Calculated properties

Within B3LYP-D4/C-PCM with no outer waters, aqueous [Ru(NH3)6]²⁺ (octahedral, singlet) is found to have a highest vibrational wavenumber in the harmonic approximation of 3530 1/cm.
Within PBEsol, Na in an interstitial position (Na_i) in wurtzite zinc oxide (at the energy minimum of the migration path) (remark: a rival form or path lies close; not checked against measurements) is found to have a minimum principal component of the elastic dipole tensor, charge state +1, Fermi level at the valence band maximum (positive for expansion) of 7.6 eV, an intermediate principal component of the defect elastic dipole in charge state +1, Fermi energy at the valence-band maximum, positive for a defect that expands the host of 11.3 eV and a P1 in the +1 charge state for EF = Ev (elastic dipole principal values ordered P1 ≥ P2 ≥ P3, positive for dilatation of the crystal) of 11.3 eV.
Within r2SCAN, NiAl (CsCl prototype) with Ni replaced by Sn at the Σ5 [001](310) STGB (areal solute density 1.29 atoms/nm²) is found to have a closest Sn-Ni approach of 2.36 Å, a closest Sn-Al approach of 2.71 Å and a normal expansion relative to the clean grain boundary of 0.12 Å.
Within r2SCAN, an O atom (bonded to 1 In, 1 Ga and 1 Zn; 3.40 Å from the defect) at an O vacancy holding one H (charge -1; as H on metal; the missing O was bonded to 2 In and 1 Zn; nearest metals In at 1.6 Å, In at 1.8 Å, Zn at 2.2 Å, Zn at 2.6 Å and In at 3.4 Å) in low-density amorphous InGaZnO4 (5.24 g/cm³) (remark: such values missed their lab check; a learned potential made the glass; metals trap two of the electrons, and in HSE06 such forms are almost never as stable as charge +1) is found to have a NQCC C_Q for ¹⁷O of -4.34 MHz and an electric-field-gradient (EFG) asymmetry η of 0.76.
A Ga atom (neighbours O at 1.84, 1.86 and 1.90 Å; H at 1.53 Å; nearest metal Zn at 2.99 Å; 1.53 Å from the defect) at an O vacancy holding two H (charge 0; as two H on metals; the missing O was bonded to 1 In, 1 Ga and 1 Zn; nearest metals Ga at 2.2 Å, Zn at 2.2 Å, In at 2.3 Å, Zn at 3.3 Å and Zn at 3.5 Å) in amorphous multicomponent oxide with In, Ga and Zn cations in a mole ratio of 1:3:6 was studied in LAK on r2SCAN geometries (remark: such values missed their lab check; a learned potential made the glass), where its gallium-71 quadrupolar coupling C_Q equals -29.0 MHz and its electric-field-gradient (EFG) asymmetry η equals 0.39.
Tricarbonyl(trimethylenemethane)ruthenium adsorbed on a full inhibitor layer of 1-hexyne (bound by BuCCH → C6H9* + ½ H2; 6.3 per nm²), less one molecule per cell, on clean Ru(0001) (supercell area of 1.57 nm²) was studied in r2SCAN+rVV10, where its minimum C(molecule)–H(inhibitor) distance equals 2.73 Å, its precursor Ru height relative to the top of the undisturbed layer (highest heavy atom) equals 3.1 Å and its net QTAIM (Bader) charge of the adsorbed species equals 0.00 e.
Within TASK, a Se vacancy near the interface of amorphous HfO2 on monolayer WSe2 (1.6 Å into monolayer WSe2 from interface 2, site bonded to 3 W) (remark: one site in one model; shallow levels aren't counted) is found to have a stable charge state with the Fermi level at the VBM of monolayer WSe2 of 0.00 e and a net charge of the most stable defect state when the Fermi level is aligned with the CBM of the WSe2 monolayer of -1 e.
Within r2SCAN+rVV10, N,N'-dimethylacetamidine adsorbed on bare Cu(111) (coverage 1.14 per nm², intact) is found to have a net charge of the adsorbed species by Bader partitioning of 0.04 e and a Φ(with adsorbate) − Φ(without adsorbate) of -1.71 eV.
Within HISS, a Cd-on-Si substitution (Cd_Si) in zinc blende GeSi [F-43m, No. 216] (ordered compound, not a random alloy, M_tot(q = 0) = 2 μB, M_tot(q = -1) = 1 μB) (remark: the spin is unsure; such values missed their lab check) is found to have an emission FWHM at 0 K for electron capture in charge state 0 of 0.14 eV and a FWHM at 0 K of the luminescence from hole capture by a centre of charge -1 of 0.08 eV.
cyclo[CCCCH(O)CHCH](ads) → CCHCHCH(O)CC(ads) on Mo(321) was studied in harmonic transition-state theory on r2SCAN+rVV10//rev-vdW-DF2 (remark: the same calculation in rev-vdW-DF2 missed its lab check on barriers; the barrier may be too low, as DFT didn't follow the whole path), where its log10 of the forward rate constant in s⁻¹ at 200 °C equals 6.0, its log10 of the forward rate constant in s⁻¹ at 300 °C equals 7.2, its log10 of the forward rate constant in s⁻¹ at 400 °C equals 8.1 and its log10 kr (s⁻¹) for the reverse reaction at 300 °C equals 2.7.
Within HSE06 ΔSCF on r2SCAN geometries, C on S's site in 2H-MoS2 [P63/mmc] (2H polytype, at the measured lattice, charge -2, atom: S with 3 Mo at 2.42 Å and 1 C at 2.76 Å, 2.8 Å from the defect) (remark: such values missed their lab check, which had only other elements) is found to have a S 2p core-level binding energy shift from the defect-free crystal of -1.19 eV.
a slab model of the orthorhombic Pca21 HfO2 (011) surface (free-standing, 8 cation layers) (polar axis [001], H2O-covered surfaces (5 H2O/37 Å² each)) was studied in PBEsol on r2SCAN+rVV10 geometries (remark: not checked against measurements; includes the effect of the field from its faces' net charge), where its surface excess energy per unit area relative to the parent crystal and gaseous H2O at 0 K, averaged over both sides equals -0.742 J m-2 and its energy with respect to the bulk monoclinic (P21/c) phase and isolated H2O at 0 K equals -155.0 meV per cation.
Within a collision-limit estimate on ωB97M-V//PBE0-D3(BJ), the gas-phase reaction Sc(OH)3 → Sc(OH)2 + OH (remark: not checked against measurements) is found to have an upper limit of log10 k∞ (k∞ in s⁻¹) at 200 °C of -40.9, an upper limit of log10 k∞ (k∞ in s⁻¹) at 300 °C of -30.8 and an upper limit of log10 k∞ (k∞ in s⁻¹) at 400 °C of -23.7.
Within r2SCAN+rVV10//rev-vdW-DF2, the surface reaction CpH(ads) → Cp(ads) + H(ads) on NiSi(111) with Ni/Si termination (remark: not checked against measurements) is found to have a reaction energy at infinite separation of the adsorbed species of -0.45 eV.
A potassium-for-titanium substitution in anatase TiO2 was studied in r2SCAN (remark: this charge state isn't settled), where its K–O nearest-neighbour bond length for charge +3 equals 2.50 Å, its K displacement from the ideal lattice site, charge state +3 equals 1.38 Å, its K–O nearest-neighbour bond length for charge +2 equals 2.48 Å, its K displacement from the ideal lattice site, charge state +2 equals 1.39 Å, its K–O nearest-neighbour bond length for charge -1 equals 2.35 Å and its K displacement from the ideal lattice site, charge state -1 equals 1.10 Å.
the reaction CH3CHCHC* → CH3CCHC* + H* on Ni(111) was studied in r2SCAN+rVV10//rev-vdW-DF2 (remark: the same calculation in rev-vdW-DF2 missed its lab check), where its Ea from the adsorbed reactant equals 0.47 eV.
amorphous Al2O3 between (0001)-oriented ruthenium electrodes (interface (1)) was studied in HSE06 (remark: one small model of the interface; run without spin; this method failed its lab check on electron barriers), where its hole barrier height from the Fermi level to the oxide VBM equals 3.01 eV.
Within optB88-vdW//r2SCAN+rVV10, the reaction [C2H3O2]* + MoCl5 → Cl* + [C2H3O2]MoCl4* at a full inhibitor layer of acetic acid (bound by AcOH + OH* → C2H3O2* + H2O; 5.4 per nm²) on amorphous Al2O3 with 7.2 OH/nm² (supercell area of 1.11 nm²) (remark: not checked against measurements; an unconfirmed saddle; one patch of a glass that a learned potential made; other bonds change too; the reference layer relaxed to a lower form; the slab has a lower form) is found to have an ETS relative to the separated reactants of 0.82 eV and a ΔE‡ (from the adsorbed state) of 2.06 eV.
Within HSE06 (relaxed in HSE06), F interstitial in 4:2:3 (In:Ga:Zn) amorphous In-Ga-Zn oxide (fluoride site at q = -1, F–In bond lengths 2.25, 2.31 and 2.47 Å, EF at the CBM, referenced to ½F2) (remark: a learned potential made the glass; not checked against measurements; one site in one model) is found to have a formation energy at charge -1 of -3.17 eV.
As_Ga at the As core of the 90° Shockley partial dislocation in gallium arsenide (GaAs) [F-43m, No. 216] (Burgers vector 1/6⟨112⟩, line along ⟨110⟩, glide plane (111), core structure: glide set, with the double-period reconstruction, one defect per 16.0 Å of line) was studied in HSE06 on r2SCAN geometries (remark: not checked against measurements), where its lowest-formation-energy charge state in the dislocation core, EF at midgap equals -2 e, its thermodynamically stable defect charge state in bulk, midgap Fermi level equals 1 e, its (+2/+1) transition level above the bulk valence band maximum for the defect in bulk material equals 0.50 eV and its (+1/0) transition level above the bulk valence band maximum for the defect in bulk material equals 0.86 eV.
The band of the Si-H stretch of SiH bonded to three Si (4 modes per cell) at the reacting site after the step SiHCl3(g) → SiCl3* + H* (at two bonded surface atoms (bare Si and bare Si)) on otherwise H-terminated Si(110) (simulation cell of 1.3 nm²) was studied in PBEsol (remark: the product may have lower forms), where its ω_harm (intensity-weighted mean) equals 2103 1/cm.
MoOCl4 adsorbate on Mo5Si3(110), Si-terminated was studied in detailed balance with unit sticking on optB88-vdW//rev-vdW-DF2 (remark: the same calculation in rev-vdW-DF2 missed its lab check on binding energies), where its lg(k_des/s⁻¹) at T = 200 °C equals -16.7, its lg(k_des/s⁻¹) at T = 300 °C equals -10.6 and its lg(k_des/s⁻¹) at T = 400 °C equals -6.3.
Within transition-state theory on HSE06-D3(BJ)//r2SCAN+rVV10, the reaction O-H* + Hf(NMe2)4 → O-Hf(NMe2)3* + HNMe2 (Hf(NMe2)4 = tetrakis(dimethylamido)hafnium) at a full inhibitor layer of bis(dimethylamino)dimethylsilane (bound by SiMe2(NMe2)2 + H* → SiC4H12N* + C2H7N; 1.4 per nm²), less one molecule per cell, on Cu2O(100) with 5.6 bridging OH per 100 Å² (model for the native oxide on copper) (10 Pa gas pressure, 1.43 nm² cell) (remark: not checked against measurements; an unconfirmed saddle; the separated products may be too high; with estimated vibrations) is found to have a log10 of the net turnover frequency in s⁻¹ at 150 °C, neglecting competing reactions of 4.1, a log10 of the net turnover frequency in s⁻¹ at 250 °C, neglecting competing reactions of 4.1 and a log10 of the net turnover frequency in s⁻¹ at 350 °C, neglecting competing reactions of 4.0.
Within r2SCAN, F interstitial in 4:1:1 (In:Ga:Zn) amorphous In-Ga-Zn oxide (defect charge -1, fluoride anion with In–F bonds of 2.13 Å and 2.17 Å) (remark: a learned potential made the glass) is found to have a highest defect-mode frequency in the harmonic, fixed-host approximation of 380 1/cm and a Bader partial charge on that fluorine of -0.80 e.